Simulation summary

Within revTPSS, TiMoTe4 (P-3m1) (-3% biaxial strain in the (0001) plane) is found to have a theoretical band gap of 0.00 eV.
Within PBE+U, EuInIr (No. 62) is found to have a net magnetic moment μ of 2.35 μ_B/atom.
Li4Ti3Cr2O12 (P-1) was studied in PBE+U, where its V/N equals 10.1 Å3/atom.
Na2ZnSi2O6 (Fdd2) (+0.75% uniaxial strain along [010]) was studied in DFT (PBE), where its theoretical min. direct gap equals 3.864 eV.
Within DFT (PBEsol), Mn2SbAs (P-6m2) is found to have an electronic density of states near the Fermi level (within about 0.2 eV) of 0.592 states/eV per atom, a mean Fermi velocity ⟨v_F⟩ of 3.733 10⁵ m/s, a near-E_F spin polarization of -2.49 % and a max. atomic spin moment m_s of 3.012 Bohr magnetons.
A sheet of Bi2NiTe4 was studied in LDA (VWN), where its electronic density of states near the Fermi level (within about 0.2 eV) equals 0.691 states/eV per atom.
AlGaO3 (No. 31) was studied in DFT (PBEsol), where its V/N equals 14.2 Å3/atom.
Within PET-OMAD-S (machine-learned potential), Al6AsP2Sb3 (No. 25) is found to have a V/N of 24.9 Å3/atom.
ordered In0.75Al0.25P0.25Sb0.75 (No. 25) was studied in PET-OMAD-S (machine-learned potential), where its lowest optical-branch frequency at the BZ center (negative for an imaginary mode) equals 37.25 cm^-1.
Cs3NiPb4 (Cmcm) was studied in DFT (PBE), where its V/N equals 41.4 Å3/atom.
Within DFT (PBEsol), rock-salt cesium fluoride (No. 225) is found to have a ρ of 4.804 g/cm3, an average nearest-neighbour interatomic distance of 2.972 Å, a unit cell dimension a of 5.944 Å and a mean F-site bond distance (CN = 6) of 2.972 Å. As measured, CsF (Fm-3m) has a density of 4.64 g/cm³ (single crystal) and a = 6.02 Å (NaCl structure, 293 K).
S5SbTa (No. 107) was studied in r2SCAN meta-GGA, where its electronic density of states near the Fermi level (within about 0.2 eV) equals 0.426 states/eV per atom.